Calculated properties

Compound, System, Functional, Result
elementary step CHCCCHO* + O* → CHCCCO* + OH* on Ir(100), -, rev-vdW-DF2, "C-H separation at the saddle point for the dissociating bond 1.46 Å; TS H···O distance (bond formation) 1.14 Å; imaginary frequency of the transition state (magnitude, rigid slab) 934 cm-1; net Bader charge of the adsorbate at the transition state -0.97 e; ZPE correction to the forward barrier -0.16 eV"
the reaction CH3CH2I* → CH3CHI* + H* on Rh(111) precovered with 6.0 Cl per nm², 1.01 nm² cell, rev-vdW-DF2, "C-H separation at the saddle point for the dissociating bond 1.49 Å; imaginary frequency of the transition state (magnitude, rigid slab) 849 cm-1; net Bader charge of the adsorbate at the transition state 0.24 e; ZPE correction to the forward barrier -0.17 eV"